DFT results

We ran LAK on r2SCAN geometries on an O atom (bonded to 3 In and 1 Zn; 3.36 Å from the defect) at interstitial H (charge -1; as a hydroxyl; nearest metals Zn at 2.6 Å, In at 2.9 Å, In at 2.9 Å, Ga at 3.0 Å and In at 3.1 Å) in amorphous 3:1:1 indium-gallium-zinc oxide (remark: such values missed their lab check; a learned potential made the glass; it may ionize in a larger cell; metals trap two of the electrons, and in HSE06 such forms are almost never as stable as charge +1) and found that its ¹⁷O QCC (C_Q) is -1.95 MHz.
We ran r2SCAN with semicore states on an O atom (bonded to 2 In, 1 Ga and 1 Zn at 1.87 to 2.30 Å) in amorphous 2:3:1 indium-gallium-zinc oxide (defect-free, melt-quenched sample 5) (remark: such values missed their lab check; a learned potential made the glass) and found that its ¹⁷O QCC (C_Q) is -2.12 MHz.
We ran r2SCAN with semicore states on an O atom (bonded to 1 Ga and 3 Zn at 1.87 to 2.14 Å) in amorphous Ga-Zn-O with Ga:Zn = 1:2 (defect-free, melt-quenched sample 5) (remark: such values missed their lab check; a learned potential made the glass) and found that its ¹⁷O QCC (C_Q) is 2.34 MHz.
We ran LAK on r2SCAN geometries on an O atom (bonded to 1 In and 3 Zn; 3.42 Å from the defect) at an O vacancy (charge 0; the missing O was bonded to 1 In and 2 Zn; nearest metals Zn at 1.7 Å, In at 1.8 Å, Zn at 2.3 Å, Zn at 3.4 Å and Zn at 3.5 Å) in amorphous In-Zn-O with In:Zn = 1:1 (remark: such values missed their lab check; a learned potential made the glass; the structure isn't a minimum in HSE06) and found that its ¹⁷O QCC (C_Q) is 1.96 MHz.
When an O atom (bonded to 1 In, 1 Ga and 1 Zn; 2.66 Å from the defect) at an O vacancy with one H 2.4 Å away (charge -1; as H on metal; the missing O was bonded to 2 Ga and 1 Zn; the metals nearest to the vacant site are Zn at 1.4 Å, Ga at 1.4 Å, Ga at 2.0 Å, Zn at 3.4 Å and Zn at 3.7 Å) in amorphous InGaZnO4 quenched at 3 K/ps is calculated with DFT-r2SCAN (remark: such values missed their lab check; a learned potential made the glass; it may ionize in a larger cell; metals trap two of the electrons, and in HSE06 such forms are almost never as stable as charge +1), the ¹⁷O QCC (C_Q) is 5.32 MHz and the electric field gradient asymmetry parameter is 0.78.
When an O atom (bonded to 4 Zn at 1.95 to 2.06 Å) in amorphous In-Zn-O with In:Zn = 1:2 (defect-free, melt-quenched sample 4) is calculated with LAK on r2SCAN geometries (remark: such values missed their lab check; a learned potential made the glass), the ¹⁷O QCC (C_Q) is 1.98 MHz.
When an O atom (bonded to 4 In; 2.94 Å from the defect) at interstitial H (charge -1; as H on metal; nearest metals In at 1.8 Å, In at 1.9 Å, In at 2.1 Å, Zn at 3.1 Å and In at 3.4 Å) in amorphous In-Zn-O with In:Zn = 5:1 is calculated with LAK on r2SCAN geometries (remark: such values missed their lab check; a learned potential made the glass; the structure isn't a minimum in HSE06; usually not the lowest form at this charge; the sign means little, as η is near 1), the ¹⁷O QCC (C_Q) is 2.47 MHz.
We ran HSE06 on r2SCAN geometries on an O atom (bonded to 1 In and 2 Ga; 2.68 Å from the defect) at an O vacancy (charge 0; the missing O was bonded to 1 In and 2 Ga; nearest metals Ga at 1.5 Å, In at 2.1 Å, Ga at 2.1 Å, In at 3.0 Å and In at 3.5 Å) in amorphous In-Ga-O with In:Ga = 2:1 (remark: such values missed their lab check; a learned potential made the glass) and found that its ¹⁷O QCC (C_Q) is 6.08 MHz.
We ran LAK on r2SCAN geometries on an O atom (bonded to 3 Ga; 2.99 Å from the defect) at an O vacancy holding one H (charge +1; as H on metal; the missing O was bonded to 3 Ga; nearest metals Ga at 1.9 Å, Ga at 2.3 Å, Ga at 2.7 Å, Ga at 2.9 Å and Ga at 2.9 Å) in amorphous In-Ga-O with In:Ga = 1:2 (remark: such values missed their lab check; a learned potential made the glass) and found that its ¹⁷O QCC (C_Q) is 6.21 MHz.
We ran LAK on r2SCAN geometries on an O atom (bonded to 2 Ga and 2 Zn at 1.87 to 2.33 Å) in amorphous 1:4:1 indium-gallium-zinc oxide (defect-free, melt-quenched sample 3) (remark: such values missed their lab check; a learned potential made the glass) and found that its ¹⁷O QCC (C_Q) is 4.52 MHz.
When an O atom (bonded to 2 Ga and 1 Zn; 3.08 Å from the defect) at interstitial H (charge -1; as a hydroxyl; nearest metals Zn at 2.3 Å, Ga at 2.4 Å, Ga at 2.5 Å, Zn at 2.6 Å and Ga at 3.3 Å) in amorphous Ga-Zn-O with Ga:Zn = 2:1 is calculated with DFT-r2SCAN (remark: such values missed their lab check; a learned potential made the glass; it may ionize in a larger cell; metals trap two of the electrons), the ¹⁷O QCC (C_Q) is 6.08 MHz and the electric field gradient asymmetry parameter is 0.15.
We ran DFT-r2SCAN on an O atom (bonded to 3 Ga; 2.67 Å from the defect) at an O vacancy holding one H (charge -1; as H on metal; the missing O was bonded to 3 Ga; nearest metals Ga at 1.5 Å, Ga at 1.5 Å, Ga at 1.8 Å, Ga at 3.3 Å and Ga at 3.5 Å) in amorphous Ga-Zn oxide (Ga:Zn = 5:1) (remark: such values missed their lab check; a learned potential made the glass; metals trap two of the electrons) and found that its ¹⁷O QCC (C_Q) is 6.43 MHz and its electric field gradient asymmetry parameter is 0.49.
We ran LAK on r2SCAN geometries on an O atom (bonded to 2 In and 2 Ga; 3.06 Å from the defect) at an O vacancy with one H 3.3 Å away (charge -1; as H on metal; the missing O was bonded to 1 In and 2 Ga; the metals nearest to the vacant site are In at 1.5 Å, Ga at 1.7 Å, Ga at 2.7 Å, Ga at 3.5 Å and In at 3.7 Å) in amorphous In-Ga-O with In:Ga = 1:1 (remark: such values missed their lab check; a learned potential made the glass; metals trap two of the electrons, and in HSE06 such forms are almost never as stable as charge +1) and found that its ¹⁷O QCC (C_Q) is -2.54 MHz.
We ran DFT-r2SCAN on an O atom (bonded to 1 Ga and 2 Zn; 3.46 Å from the defect) at an O vacancy holding one H (charge +1; as H on metal; the missing O was bonded to 2 Ga and 2 Zn; nearest metals Ga at 1.8 Å, Ga at 2.1 Å, Zn at 2.4 Å, Zn at 2.4 Å and Zn at 3.5 Å) in amorphous Ga-Zn oxide (Ga:Zn = 1:1) (remark: such values missed their lab check; a learned potential made the glass) and found that its ¹⁷O QCC (C_Q) is 5.13 MHz and its electric field gradient asymmetry parameter is 0.42.
When an O atom (bonded to 2 Ga and 1 Zn; 2.41 Å from the defect) at an O vacancy (charge +2; the missing O was bonded to 1 In, 1 Ga and 2 Zn; nearest metals Zn at 2.1 Å, Zn at 2.3 Å, Ga at 2.3 Å, In at 2.6 Å and Ga at 2.9 Å) in amorphous 1:1:4 indium-gallium-zinc oxide is calculated with LAK on r2SCAN geometries (remark: such values missed their lab check; a learned potential made the glass), the ¹⁷O QCC (C_Q) is 4.25 MHz.
When an O atom (bonded to 1 In and 2 Ga; to 2 In and 2 Ga without the defect; 1.73 Å from the defect) at interstitial H (charge +1; as a hydroxyl; nearest metals In at 2.4 Å, In at 2.6 Å, In at 2.7 Å, Ga at 2.8 Å and Ga at 2.8 Å) in amorphous In-Ga-Zn oxide (In:Ga:Zn = 4:1:1) is calculated with HSE06 on r2SCAN geometries (remark: such values missed their lab check; a learned potential made the glass; includes a lasting rearrangement of the glass), the ¹⁷O QCC (C_Q) is 4.41 MHz.
When an O atom (bonded to 3 Ga at 1.84 to 2.03 Å) in amorphous Ga2O3 (a-Ga2O3) (defect-free, melt-quenched sample 5) is calculated with r2SCAN with semicore states (remark: such values missed their lab check; a learned potential made the glass), the ¹⁷O QCC (C_Q) is 5.71 MHz.
When an O atom (bonded to 4 In; 2.49 Å from the defect) at an O vacancy holding two H (charge 0; as two H on metals; the missing O was bonded to 4 In; nearest metals In at 2.0 Å, In at 2.2 Å, In at 2.3 Å, In at 2.4 Å and In at 3.3 Å) in amorphous In2O3 (a-In2O3) is calculated with DFT-r2SCAN (remark: such values missed their lab check; a learned potential made the glass), the ¹⁷O QCC (C_Q) is 1.72 MHz and the electric field gradient asymmetry parameter is 0.68.
When an O atom (bonded to 3 In; 3.08 Å from the defect) at an O vacancy (charge 0; the missing O was bonded to 4 In; nearest metals In at 1.7 Å, In at 2.1 Å, In at 2.1 Å, In at 2.3 Å and Ga at 3.3 Å) in amorphous 3:2:1 indium-gallium-zinc oxide is calculated with LAK on r2SCAN geometries (remark: such values missed their lab check; a learned potential made the glass), the ¹⁷O QCC (C_Q) is 5.40 MHz.
When an O atom (bonded to 4 Zn; 2.94 Å from the defect) at interstitial H (charge -1; as H on metal; nearest metals Zn at 1.7 Å, Zn at 1.9 Å, Zn at 2.5 Å, Zn at 2.8 Å and Zn at 3.1 Å) in amorphous 2:1:3 indium-gallium-zinc oxide is calculated with HSE06 on r2SCAN geometries (remark: such values missed their lab check; a learned potential made the glass; usually not the lowest form at this charge; includes a lasting rearrangement of the glass), the ¹⁷O QCC (C_Q) is -1.66 MHz.
When an O atom (bonded to 1 In, 2 Ga and 1 Zn; 3.49 Å from the defect) at interstitial H (charge -1; as H on metal; nearest metals Ga at 1.6 Å, Ga at 1.8 Å, Ga at 2.8 Å, In at 3.0 Å and Ga at 3.2 Å) in amorphous 1:2:1 indium-gallium-zinc oxide is calculated with DFT-r2SCAN (remark: such values missed their lab check; a learned potential made the glass; usually not the lowest form at this charge), the ¹⁷O QCC (C_Q) is -2.26 MHz and the electric field gradient asymmetry parameter is 0.31.
We ran DFT-r2SCAN on an O atom (bonded to 2 Ga and 1 Zn; 2.85 Å from the defect) at interstitial H (charge -1; as H on metal; nearest metals Ga at 1.6 Å, Zn at 2.3 Å, Zn at 2.4 Å, Ga at 2.7 Å and Zn at 3.1 Å) in amorphous 1:3:2 indium-gallium-zinc oxide (remark: such values missed their lab check; a learned potential made the glass; usually not the lowest form at this charge; the sign means little, as η is near 1) and found that its ¹⁷O QCC (C_Q) is -4.10 MHz and its electric field gradient asymmetry parameter is 0.95.
We ran HSE06 on r2SCAN geometries on an O atom (bonded to 1 Ga and 3 Zn; 3.56 Å from the defect) at interstitial H (charge +1; as a hydroxyl; nearest metals Zn at 2.4 Å, Zn at 2.6 Å, Zn at 3.1 Å, Ga at 3.1 Å and Zn at 3.1 Å) in amorphous Ga-Zn-O with Ga:Zn = 1:5 (remark: such values missed their lab check; a learned potential made the glass) and found that its ¹⁷O QCC (C_Q) is 2.86 MHz.
When an O atom (bonded to 1 In and 2 Ga; 3.30 Å from the defect) at interstitial H (charge -1; as H on metal; nearest metals In at 1.7 Å, Ga at 2.3 Å, Ga at 2.7 Å, Ga at 2.9 Å and Ga at 3.0 Å) in amorphous In-Ga-O with In:Ga = 1:5 is calculated with LAK on r2SCAN geometries (remark: such values missed their lab check; a learned potential made the glass; usually not the lowest form at this charge; includes a lasting rearrangement of the glass), the ¹⁷O QCC (C_Q) is 5.35 MHz.
We ran LAK on r2SCAN geometries on an O atom (bonded to 2 Ga and 1 Zn at 1.85 to 2.02 Å) (the higher in coupling of 2 such) in amorphous In-Ga-Zn oxide (In:Ga:Zn = 1:3:6) (defect-free, quenched sample 5) (remark: such values missed their lab check; a learned potential made the glass) and found that its ¹⁷O QCC (C_Q) is 4.90 MHz.
We ran r2SCAN with semicore states on an O atom (bonded to 2 In and 1 Ga at 1.84 to 2.17 Å) in amorphous 2:1:2 indium-gallium-zinc oxide (defect-free, melt-quenched sample 5) (remark: such values missed their lab check; a learned potential made the glass) and found that its ¹⁷O QCC (C_Q) is 5.58 MHz.
When an O atom (bonded to 3 In and 1 Zn; 3.14 Å from the defect) at interstitial H (charge +1; as a hydroxyl; nearest metals In at 2.6 Å, In at 2.7 Å, In at 3.0 Å, In at 3.1 Å and In at 3.1 Å) in amorphous In-Zn-O with In:Zn = 2:1 is calculated with LAK on r2SCAN geometries (remark: such values missed their lab check; a learned potential made the glass; includes a lasting rearrangement of the glass; the sign means little, as η is near 1), the ¹⁷O QCC (C_Q) is -1.92 MHz.
We ran LAK on r2SCAN geometries on an O atom (bonded to 4 In at 2.13 to 2.38 Å) in amorphous 5:1:6 indium-gallium-zinc oxide (defect-free, melt-quenched sample 6) (remark: such values missed their lab check; a learned potential made the glass) and found that its ¹⁷O QCC (C_Q) is -2.22 MHz.
When an O atom (bonded to 2 In and 2 Zn; 3.09 Å from the defect) at an O vacancy holding one H (charge -1; as H on metal; the missing O was bonded to 1 In and 3 Zn; nearest metals In at 1.5 Å, Zn at 1.8 Å, Zn at 1.9 Å, Zn at 2.2 Å and In at 3.3 Å) in amorphous In-Zn-O with In:Zn = 1:3 is calculated with LAK on r2SCAN geometries (remark: such values missed their lab check; a learned potential made the glass; it may ionize in a larger cell; metals trap two of the electrons, and in HSE06 such forms are almost never as stable as charge +1), the ¹⁷O QCC (C_Q) is 2.58 MHz.
We ran DFT-r2SCAN on an O atom (neighbours Ga at 1.84 Å (which has 4 O), Zn at 1.87 Å (4 O), In at 2.12 Å (5 O); 3.0 Å from the defect) at interstitial H (charge -1; as H on metal; nearest metals In at 1.8 Å, In at 2.8 Å, Zn at 2.9 Å, Ga at 3.2 Å and In at 3.2 Å) in amorphous 10:1:1 indium-gallium-zinc oxide (remark: such values missed their lab check; a learned potential made the glass; usually not the lowest form at this charge; includes a lasting rearrangement of the glass) and found that its ¹⁷O QCC (C_Q) is 4.69 MHz and its electric field gradient asymmetry parameter is 0.29.
We ran LAK on r2SCAN geometries on an O atom (neighbours Ga at 1.88 Å (which has 4 O), In at 2.09 Å (5 O), In at 2.15 Å (5 O); 2.45 Å from the defect) at an O vacancy holding one H (charge +1; as H on metal; the missing O was bonded to 3 In and 1 Ga; nearest metals Ga at 1.8 Å, In at 2.2 Å, In at 2.3 Å, In at 2.8 Å and Ga at 3.4 Å) in amorphous In-Ga-O with In:Ga = 3:1 (remark: such values missed their lab check; a learned potential made the glass) and found that its ¹⁷O QCC (C_Q) is 5.35 MHz and its electric field gradient asymmetry parameter is 0.44.